DFT results

| Crystal | System | Functional | Remark | Result |
|---|---|---|---|---|
| polar orthorhombic (Pca21) HfO2 with Nd on 6.25% of the cation sites and compensating vacancies on 1.56% of the O sites | (001) film at 0% biaxial strain, one quasi-random Hf30Nd2O63 cell, single domain, axis 1 the long one and 3 along the polarization as counted from fluorite | r2SCAN+rVV10 | not checked against measurements | d33,f (clamped film, out-of-plane) -3.98 pm/V |
| polar orthorhombic (Pca21) ZrO2 with Ca on 6.25% of the cation sites and Mo on 6.25% of the cation sites | stress-free, one quasi-random Zr28Ca2Mo2O64 cell, single domain, axis 1 the long one and 3 along the polarization as counted from fluorite | DFT-LDA | not checked against measurements | piezoelectric strain coefficient d33,f of a laterally clamped film, along c -5.73 pm/V |
| polar orthorhombic (Pca21) HfO2 with Mg on 6.25% of the cation sites and compensating vacancies on 3.12% of the O sites | (001) film at -2% biaxial strain, one quasi-random Hf30Mg2O62 cell, single domain, axis 1 the long one and 3 along the polarization as counted from fluorite | GGA-PBEsol | not checked against measurements | d33,f (clamped film, out-of-plane) -0.12 pm/V |
| wz-GaN:Ca,Zr with 16.7% Ca and 16.7% Zr as percentages of all cation sites | (0001) film at 0% biaxial strain, one quasi-random Ga32Ca8Zr8N48 cell, single domain | r²SCAN | the same calculation in r2SCAN+rVV10 missed its lab check | d33,f (clamped film, out-of-plane) 6.38 pm/V |
| Si- and Sn-codoped o-HfO2 (Pca2₁), Si at 6.25% and Sn at 6.25% of the cation sublattice | stress-free, one quasi-random Hf28Si2Sn2O64 cell, single domain, axis 1 the long one and 3 along the polarization as counted from fluorite | DFT-LDA | not checked against measurements; the polar phase is strongly distorted | piezoelectric strain coefficient d33,f of a laterally clamped film, along c -6.44 pm/V |
| polar orthorhombic (Pca21) Hf0.5Zr0.5O2 with Zn on 3.12% of the cation sites and compensating vacancies on 1.56% of the O sites | (111) film at +2% biaxial strain, one quasi-random Zr16Hf15ZnO63 cell, single domain, axis 1 the long one and 3 along the polarization as counted from fluorite | DFT-LDA | not checked against measurements | d33,f (clamped film, out-of-plane) 2.00 pm/V |
| polar ZrO2 (Pca2_1, No. 29) with 12.5% Al occupancy of the cation positions, the dopants grouped on adjoining sites and 3.12% of the O positions left empty to compensate | stress-free, Zr28Al4O62 cell, single domain, axis 1 the long one and 3 along the polarization as counted from fluorite | r2SCAN+rVV10 | not checked against measurements | piezoelectric strain coefficient d33,f of a laterally clamped film, along c -9.71 pm/V |
| Pca2₁ Hf0.5Zr0.5O2:N (3.12% anion-site substitution, 1.56% of O sites vacant for charge compensation) | (111) film at 0% biaxial strain, one quasi-random Hf16Zr16O61N2 cell, single domain, axis 1 the long one and 3 along the polarization as counted from fluorite | r2SCAN+rVV10 | not checked against measurements | d33,f (clamped film, out-of-plane) -1.63 pm/V |
| polar orthorhombic (Pca21) Hf0.5Zr0.5O2 with Ba on 6.25% of the cation sites and compensating vacancies on 3.12% of the O sites | (001) film at 0% biaxial strain, one quasi-random Hf15Zr15Ba2O62 cell, single domain, axis 1 the long one and 3 along the polarization as counted from fluorite | DFT-LDA | not checked against measurements | d33,f (clamped film, out-of-plane) -5.45 pm/V |